- KVO2(SO4)·H2O (P2_12_12_1): r²SCAN magnitude of the V quadrupole coupling constant 5.09 MHz, highest V NQR frequency 1.06 MHz, zz component of the S electric-field-gradient tensor in its principal axis system 2.98 ×10²¹ V/m², sulfur electric field gradient (EFG) asymmetry parameter 0.98, magnitude of the S quadrupole coupling constant 5.00 MHz, highest S NQR frequency 2.87 MHz
- K2PuSbS4 (P2/m): r2SCAN+rVV10 mh* (∥ b) 1.8 mₑ, valence-band hole effective mass at an angle of 2° to a 38 mₑ
- BaPd2F8 (C2/m): HSE06 largest absolute integrated magnetization in any Pd atomic sphere 0.61 μ_B
- rubidium potassium uranium fluoride RbK2UF6 (R3): HSE06 largest absolute integrated magnetization in any U atomic sphere 2.47 μ_B